First-principles data

At the DFT-r2SCAN level, AuCu₆ (space group R3̄m) shows a calculated band gap of 0.00 eV.